First-principles data

Al5Ti4Ru (P4/mmm)
functional: r²SCAN
bulk modulus B_0: 129 GPa

IrKCs2O6 (Fm-3m)
functional: GGA-PBEsol
bulk modulus B_0: 40 GPa